| formula | space group | theory | result |
|---|---|---|---|
| SrYS2 | P4/mmm, no. 123 | DFT (r2SCAN) | interband ε2 (3 eV) 0.33; interband ε2 (5 eV) 4.8 |
| MgAu2Zn3 | Immm, no. 71 | DFT (r2SCAN) | interband ε2 (0.5 eV) 107; interband ε2 (0.75 eV) 57; interband ε2 (1 eV) 40; interband ε2 (1.25 eV) 27; interband ε2 (1.5 eV) 20; interband ε2 (2 eV) 21 |
| AgAu5 | Cm, no. 8 | DFT (r2SCAN) | interband ε2 (3 eV) 7.3; interband ε2 (5 eV) 4.3 |
| HfTiB4 | P6/mmm, no. 191 | DFT (r2SCAN) | interband ε2 (3 eV) 14; interband ε2 (5 eV) 8.5 |
| Pt2NiSi | Fmmm, no. 69 | DFT (r2SCAN) | interband ε2 (0.5 eV) 61; interband ε2 (0.75 eV) 44; interband ε2 (1 eV) 36; interband ε2 (1.25 eV) 33; interband ε2 (1.5 eV) 35; interband ε2 (2 eV) 28 |
| CoNi2Ga4 | I4/mmm, no. 139 | DFT (r2SCAN) | interband ε2 (3 eV) 9.5; interband ε2 (5 eV) 12 |
| Ac2Ni2Br | R-3m, no. 166 | r²SCAN+rVV10 | interband ε2 (3 eV) 9.6; interband ε2 (5 eV) 4.5 |
| GaZr2Te4 | C2/m, no. 12 | r²SCAN+rVV10 | interband ε2 (3 eV) 8.2; interband ε2 (5 eV) 9.8 |